When BaAl2ZrO6 (space group P21/c, #14) is calculated with GGA-PBEsol, the volume per atom is 13.6 Å³ per atom.

When Y3CuSe6 (space group P-1, #2) is calculated with r²SCAN, the volume per atom is 25.3 Å³ per atom.

We ran GGA-PBEsol on NbCo2Ge (space group Fm-3m, #225) and found that its volume per atom is 12.7 Å³ per atom.

We ran GGA-PBEsol on Mg3Cd3S4Se2 (space group P3m1, #156) and found that its volume per atom is 24.8 Å³ per atom.

We ran OFR2 on KNCO (space group R3m, #160) and found that its volume per atom is 19.2 Å³ per atom.

We ran HSE12s on La2Ru3CoPb4 (space group P-4m2, #115) and found that its volume per atom is 23.1 Å³ per atom.

When In2GaBN4 (space group Amm2, #38) is calculated with GFN1-xTB (tight binding) (remark: doubtful: it relaxed to a cell whose proportions differ from the given one's by over 8%), the volume per atom is 12.9 Å³ per atom.

When Mg4Au3Ga (space group R-3m, #166) is calculated with GGA-PBEsol, the volume per atom is 17.5 Å³ per atom.

We ran r²SCAN on RuCo2GeSi2 (space group Amm2) (-1% uniaxial strain along [001]) and found that its volume per atom is 11.7 Å³ per atom.

We ran rev-vdW-DF2 on PN9 (space group R-3) and found that its volume per atom is 15.2 Å³ per atom.

When Ta2TiSiC4 (space group P3m1, #156) (P3m1-ordered, unlike-pair fraction 30%) is calculated with GGA-PBEsol, the volume per atom is 12.7 Å³ per atom.

We ran GGA-PBEsol on MgZn6S6Se (space group R3m, #160) and found that its volume per atom is 20.1 Å³ per atom.